First-principles data

Fe₂S₄Sr (space group I4/m, tetragonal), constrained to the BaFe₂S₄ lattice; GW (G0W0 from r2SCAN); calculated minimum direct band gap 2.862 eV
Al₅As₂NP₂ (space group R3m, rhombohedral); HSEsol; calculated minimum direct band gap 0.689 eV; hole effective mass (harmonic mean over directions) 0.320 m_0